First-principles data

Within r²SCAN+rVV10, the band of the bend of OH bonded to Ru (mixed with the torsion of OH bonded to Si; one mode per cell) at the reacting site after the step O-Ru(C5H5)(CO)2* + H2O → O-Ru(OH)(CO)2* + CpH (earlier: RuCpEt(CO)2 binds at O-H and loses Et as C2H6) on α-cristobalite SiO2(101) slab bearing 4.9 single silanols (≡Si-OH) per square nanometer of surface (cell covering 1.6 square nanometres) (remark: such values missed their lab check in r2SCAN+rVV10; the product may have lower forms) is found to have a harmonic frequency ω of 841 cm⁻¹ and a harmonic wavenumber with deuterium substituted for hydrogen of 638 cm⁻¹.
B on Ga's site next to interstitial N in wurtzite GaN (space group P63mc) (charge +1, Cs symmetry, local vibrational mode: the 7th highest of 8, shared by the defect's B and N, in a phonon gap) was studied in r2SCAN (remark: its lab check passed, but had no case like this), where its harmonic frequency ω equals 406 cm⁻¹, its localised-mode wavenumber in the harmonic approximation for ¹⁵N rather than ¹⁴N on the defect's N site equals 399 cm⁻¹, its mode wavenumber in the harmonic approximation (defect B as B-10 rather than B-11) equals 408 cm⁻¹ and its harmonic vibrational frequency with one ¹⁴N atom 1.65 Å from the defect's B replaced by ¹⁵N equals 404 cm⁻¹.
The band of the bend of OH bonded to Si (2 modes per cell) at the reacting site before the step O-H* + SiMe3(NMe2) → O-SiMe3* + HNMe2 on β-Si3N4(0001) with 6.0 OH and 6.0 NH per nm² (1.5 nm² cell) was studied in r²SCAN+rVV10 (remark: such values missed their lab check in r2SCAN+rVV10), where its intensity-weighted harmonic frequency ΣI_iω_i/ΣI_i equals 990 cm⁻¹ and its harmonic wavenumber with deuterium substituted for hydrogen equals 755 cm⁻¹.
Within rev-vdW-DF2, the band of the rock of CH2 bonded to two C (mixed with the rock of CH3 bonded to C; one mode per cell) at the reacting site after the step O-H* + Ru(EtCp)(dmpd) → O-Ru(EtCp)* + Hdmpd (dmpd = 2,4-dimethylpentadienyl) on hydroxylated m-HfO2(-111) (2.3 terminal OH and 2.3 μ-OH per nm²) (cell covering 1.3 square nanometres) (remark: such values missed their lab check in r2SCAN+rVV10; the product may have lower forms) is found to have a harmonic frequency ω of 768 cm⁻¹.
The band of the rock of CH3 bonded to Si (the 3rd highest in wavenumber of 3 such; one mode per cell) at the reacting site before the step Cl* + SiMe3* → SiMe3Cl (earlier: SiMe3Cl dissociates at its bond to Cl) on bare Ir(111) (1.0 nm² cell) was studied in r²SCAN+rVV10 (remark: such values missed their lab check in r2SCAN+rVV10), where its harmonic frequency ω equals 658 cm⁻¹ and its harmonic wavenumber with deuterium substituted for hydrogen equals 494 cm⁻¹.
Within HSE06, the O_S–H_i pair in molybdenite (MoS2) (space group P63/mmc) (2H polytype, at the measured lattice, charge 0, Cs symmetry, local vibrational mode: the 2nd highest of 4, a bend or wag of H across its bond to O) is found to have a harmonic frequency ω of 839 cm⁻¹.
Within RPBE at r²SCAN's lattice, Na on Sn's site next to interstitial H in alpha-SnO (space group P4/nmm) (charge 0, C1 symmetry, local vibrational mode: the 2nd highest of 3, a bend or wag of H across its bond to O) is found to have a harmonic frequency ω of 885 cm⁻¹.
Within rev-vdW-DF2, the band of the Si-C stretch of CH3 bonded to Si (one mode per cell) at the reacting site after the step SiH3CH3(g) → SiH3* + CH3* (at the two atoms of one dimer (bare Si and bare Ge)) on otherwise H-covered Si(001)-2×1 (2.4 nm² cell) (remark: the product may have lower forms) is found to have a harmonic frequency ω of 669 cm⁻¹.
Interstitial Si in 3C-SiC (space group F-43m) (3C polytype, charge 0, C2v symmetry, local vibrational mode: the highest of 4, mainly a stretch of C-Si) was studied in r2SCAN (remark: may lie within the host's longitudinal optical band), where its harmonic frequency ω equals 1022 cm⁻¹ and its harmonic vibrational frequency with silicon-30 substituted for the defect's silicon-28 atom equals 1019 cm⁻¹.
The band of the bend of NH bonded to C and two W (mixed with the bend of CH bonded to two C and W; the lower in wavenumber of 2 such; 2 modes per cell) at the reacting site after the step aniline → NHPh* + H* (aniline dissociates at a bond to H) on clean (110) surface of tungsten (cell covering 1.1 square nanometres) was studied in rev-vdW-DF2 (remark: such values missed their lab check in r2SCAN+rVV10; the product may have lower forms), where its intensity-weighted harmonic frequency ΣI_iω_i/ΣI_i equals 618 cm⁻¹.
Within PBEsol, the band of the antisymmetric Zn-O stretch of O bonded to Al and two Zn (mixed with the skeletal bend at Al bonded to two Cl and two O; one mode per cell) at the reacting site before the step O-H* + O-AlCl2* → (O)2AlCl* + HCl (earlier: AlCl3 monomer binds at O-H and loses Cl as HCl) on OH-terminated amorphous InGaZnO4 (6.9 OH nm⁻²) (cell covering 1.2 square nanometres) (remark: such values missed their lab check in r2SCAN+rVV10; one small patch, and a learned potential made the glass; other bonds also changed, which the equation doesn't show) is found to have a harmonic frequency ω of 462 cm⁻¹.
Within rev-vdW-DF2, the band of the Pt-C stretch of CH3 bonded to Pt (mixed with the skeletal bend at C bonded to three C and Pt; skeletal bend at CH bonded to two C, Pt and Ru; one mode per cell) at the reacting site after the step Pt(MeCp)Me3 → C9H15Pt* + H* (Pt(MeCp)Me3 dissociates at a C-H bond of the ring's methyl) on clean (0001) surface of ruthenium (cell covering 1.0 square nanometres) (remark: such values missed their lab check in r2SCAN+rVV10; the product may have lower forms) is found to have a harmonic frequency ω of 565 cm⁻¹.
Within r²SCAN+rVV10, the band of the umbrella of CH3 bonded to Al and Mo (one mode per cell) at the reacting site after the step AlHMe2 → AlMe2* + H* on clean (110) surface of molybdenum (cell covering 1.1 square nanometres) (remark: such values missed their lab check in r2SCAN+rVV10; the product may have lower forms) is found to have a harmonic frequency ω of 1215 cm⁻¹ and a harmonic wavenumber with deuterium substituted for hydrogen of 918 cm⁻¹.
Within RPBE at r²SCAN's lattice, the Ga_As–H_i pair in zincblende GaAs (space group F-43m) (charge -1, Cs symmetry, local vibrational mode: the highest of 3, an asymmetric Ga-H-Ga stretch) (remark: the cell may be too small; rough, as the stretch pulls hard on its neighbours) is found to have a harmonic mode frequency ω (64-site supercell, Brillouin zone sampled at one point) of 1606 cm⁻¹.
The N_O–Si_Zr pair in monoclinic ZrO2 (charge -1, at a 4-fold site of O, C1 symmetry, local vibrational mode: the highest of 3, mainly a stretch of O-Si) was studied in r2SCAN (remark: its lab check passed, but had no case like this), where its harmonic frequency ω equals 868 cm⁻¹ and its harmonic vibrational frequency with silicon-30 substituted for the defect's silicon-28 atom equals 860 cm⁻¹.
The band of the bend of OH bonded to two Al (the 2nd highest in wavenumber of 3 such; one mode per cell) at the reacting site before the step O-H* + HfBr4 → O-HfBr3* + HBr on (0001)-oriented α-Al2O3 with a hydroxylated surface (15.3 bridging OH sites/nm²) (cell covering 1.4 square nanometres) was studied in r²SCAN+rVV10 (remark: such values missed their lab check in r2SCAN+rVV10; less sure, as it couples to atoms that were held), where its harmonic frequency ω equals 811 cm⁻¹ and its harmonic wavenumber with deuterium substituted for hydrogen equals 641 cm⁻¹.